Pd2Si (space group P-62m), Re diffusing interstitially by optB86b-vdW on r2SCAN geometries -> transition-state rhenium magnetic moment 0 Bohr magnetons